Calculated properties

amorphous InGaZnO4 (cooled at 270 K/ps), O atom (neighbours Zn at 1.93 Å (which has 4 O), Zn at 1.97 Å (5 O), Zn at 2.03 Å (4 O), Zn at 2.03 Å (5 O)), defect-free, quenched sample 3, rearranged to a lower form, 1 eV broadening, energy scale calibrated to ZnO's measured peak by r²SCAN with a full core hole (remark: such values missed their lab check; a learned potential made the glass) -> E_onset (O K-edge, σ = 0.25 Mb) 532.65 eV, intensity-weighted mean energy of the O K-edge absorption (528–548 eV) 538.52 eV, location of the 1st of 2 maxima in the O K-edge absorption cross-section 535.6 eV, O K-edge photoabsorption peak location (no. 2 of 2) 544.5 eV